Task: estimate the transition-state theory on HSE06-D3(BJ)//r2SCAN+rVV10 result for the reaction O-H* + ZnEt2 → O-ZnEt* + C2H6 (ZnEt2 = diethylzinc) at a full inhibitor layer of (dimethylamino)trimethylsilane (bound by SiMe3(NMe2) + H* → SiC3H9* + C2H7N; 2.8 per nm²), less one molecule per cell, on a-SiO₂ slab with 4.1 surface OH per nm² (at a gas pressure of 10 Pa, in a 1.45 nm² simulation cell) (remark: not checked against measurements; one patch of a glass that a learned potential made; the slab has a lower form; with estimated vibrations).
Answer: activation energy of the reaction from the adsorbed state, from the local Arrhenius slope at 250 °C 0.86 eV, log10 of the rate constant from the adsorbed state in s⁻¹ at 250 °C 3.8, log10(k_rev/s⁻¹) at 250 °C -4.4, E_A (Arrhenius) for volatile product desorption at 250 °C 0.30 eV, log10 of the desorption rate constant of the gaseous product in s⁻¹ at 250 °C 11.6 and decadic logarithm of the reaction probability per incident molecule at 250 °C -6.8

Q: What does LAK ΔSCF on r2SCAN geometries give for an added O atom (bonded to 3 Al at 1.75 to 1.91 Å; 3.5 Å into the amorphous Al2O3 from the electrode's outer plane) at interstitial O (3.5 Å into the amorphous Al2O3 from the electrode's outer plane) in a stack of Mo(110)–amorphous Al₂O₃–Mo(110) junction with O added at an areal density of 6.2 nm⁻² (remark: atoms' shifts narrowly missed their lab check; one small model of the interface; the stack has a lower, rebuilt form; includes a wider rearrangement of the stack; the oxide's binding energies are probably too high)?
A: The O 1s binding energy relative to the Fermi level, calibrated to one measured line is 531.68 eV.

Task: estimate the r2SCAN+rVV10 result for the reaction O-H* + Si(OEt)4 → O-Si(OEt)3* + EtOH (first ligand exchange) on monoclinic HfO₂(-111) with hydroxyl coverages of 2.3 OH/nm² (terminal) and 2.3 OH/nm² (bridging) (1.31 nm² surface cell).
Answer: QTAIM (Bader) charge of the reacting Si atom at the transition state 3.33 e

Q: What does ωB97M-V//ωB97X-D3(BJ) give for the gas-phase dissociative electron attachment e⁻ + AlH(NEtMe2) → Al(NEtMe2) + H⁻ (remark: not checked against measurements)?
A: The thermochemical reaction threshold ΔE(0 K) is 2.46 eV.

Task: estimate the r2SCAN-D4//ωB97X-D3(BJ) result for the gas-phase dissociative electron attachment e⁻ + BuPO3H2 → CH3CHCH2CH2P(O)(OH)2⁻ (rearranged) + H (parent molecule: butylphosphonic acid) (remark: not checked against measurements).
Answer: thermochemical reaction threshold ΔE(0 K) 0.78 eV

Task: estimate the r2SCAN+rVV10 result for BuPO3H2 adsorbed on bare β-Mo2N(001) (coverage 0.69 per nm², reacted: split into C4H10PO2 (on Mo) and OH (on Mo), 1 P-O bond opened) (remark: this method missed its lab check; the surface is metastable, as it has a lower form; other products may be lower).
Answer: E_ads for reactive adsorption from the gas phase (negative if exothermic) -3.19 eV

Task: estimate the RPBE on rescaled r2SCAN geometries result for an isolated [100] nanowire with a diameter of 0.43 nm, made of Rh (rhodium) (#225) (4 atoms/cell, 300 K, I ∥ wire axis) (remark: not checked against measurements).
Answer: ballistic Landauer conductance at μ − E_F = -0.2 eV 3.68 G₀, ballistic Landauer conductance at μ − E_F = -0.1 eV 3.23 G₀, ballistic Landauer conductance at μ − E_F = +0.1 eV 3.70 G₀ and ballistic Landauer conductance at μ − E_F = +0.2 eV 2.74 G₀

Task: estimate the TASK result for an O dangling bond (backed by one Si) near the interface of SiO2 on Si0.5Ge0.5(001) strained to Si (5.5 Å into the amorphous SiO2 from interface 1) (remark: one site in one model; shallow levels aren't counted; a metastable neutral radical may be missing).
Answer: stable charge state across the Si₀.₅Ge₀.₅ band gap -1 e

Task: estimate the rev-vdW-DF2 result for an ordered monolayer of the thiol C8H18S (R-SH → RS* + ½ H2, R = octyl) on bare Ru(0001) (5.29 molecules per nm², 1 per cell).
Answer: number of gauche defects in the tails 0 per cell, ⟨N_bonds⟩ (molecule–surface) 3 per molecule and average S–Ru bond length (molecule–surface) 2.34 Å

Q: What does optB88-vdW//rev-vdW-DF2 give for the reaction IrH(PF3)4* → IrH(PF3)3* + PF3* on Si-terminated IrSi(011) (axes b < a < c) (remark: the same calculation in rev-vdW-DF2 missed its lab check; no saddle, as the path falls straight to the products)?
A: The barrier along the proposed path, relative to the adsorbed reactant is 0.44 eV and the highest energy on the proposed pathway, relative to the vapor-phase reactant is -0.74 eV.

Q: What does B2GP-PLYP-D3(BJ)//ωB97X-D3(BJ) give for electron-impact ion-pair formation from gas-phase WOCl₄(C₂H₄) producing WOCl₄⁻ and C₂H₄⁺ (remark: not checked against measurements)?
A: The thermochemical reaction threshold ΔE(0 K) is 7.10 eV.

Q: What does DFT-PBEsol give for W at the bcc Mo Σ13 (510)[001] symmetric tilt boundary (areal solute density 1/0.76 nm⁻²) (remark: only its sign in r2SCAN was checked against measurements)?
A: The change in ideal work of separation per segregant atom, Rice-Wang thermodynamic model, segregant at its most favourable site on either fracture surface (negative if embrittling) is -0.03 eV.

Q: What does r2SCAN+rVV10 give for free-standing h-BN monolayer with one hexagonal ring removed and its 6 rim atoms each terminated with one H, plus one Pt adatom (remark: this method missed its lab check; the highest hop lies on one face, not in the crossing)?
A: The transition-state energy relative to the isolated atom, for passage through the sheet is -1.33 eV, the energy relative to bulk Pt at the transition state for passing through is 4.78 eV and the energy at the top of the pass-through path measured from the adatom state on the pristine monolayer is 0.38 eV.

Task: estimate the LDA on r2SCAN+rVV10 geometries result for a freestanding (101)-oriented tetragonal Hf₀.₅Zr₀.₅O₂ (P42/nmc) thin film with a thickness of 5 cation layers (Miller indices referred to a 3.6 × 3.6 × 5.2 Å cell, alternating Hf and Zr planes, 4 H₂O adsorbed per 45 Å² cell on each surface) (remark: not checked against measurements).
Answer: parent bulk phase energy with the monoclinic (P21/c) bulk set to zero 84.7 meV per cation

Q: What does rev-vdW-DF2//r2SCAN+rVV10 give for (tert-butyl)(dimethylamino)dimethylsilane adsorbed on TiN (100), bare (1.16 nm² supercell) (remark: not checked against measurements)?
A: The molecular adsorption energy (negative if bound) is -0.87 eV.

Task: estimate the LAK + Landauer transport result for S at the Σ27 (115)[1-10] symmetric tilt grain boundary in fcc Cu (replacing Cu, 1.0 solute atoms per nm²) (remark: the same calculation in r2SCAN missed its lab check on pure metals' clean boundaries; may depend on the cell's size; may not be converged; the boundary changed form in its last relaxation).
Answer: increase in resistance-area product over the clean boundary 0.134 fΩ m², areal resistance 0.258 fΩ m², 1 − T̄ (T̄ = mean electron transmission probability) 22.5 % and G/A (Landauer) 0.8727 ×10¹⁵ S/m²